First-principles data

InGaZnO<sub>4</sub> quenched into the amorphous state at 270 K ps⁻¹, O atom (bonded to 2 In, 1 Ga and 1 Zn; 3.52 Å from the defect) at an O vacancy (charge 0; the missing O was bonded to 2 In, 1 Ga and 1 Zn; nearest metals Zn at 1.8 Å, In at 1.9 Å, In at 2.7 Å, Ga at 3.3 Å and Ga at 3.5 Å) by r2SCAN meta-GGA (remark: such values missed their lab check; a learned potential made the glass; includes a lasting rearrangement of the glass) => nuclear quadrupole coupling constant C_Q of ¹⁷O -3.32 MHz, quadrupolar asymmetry parameter η<sub>Q</sub> 0.29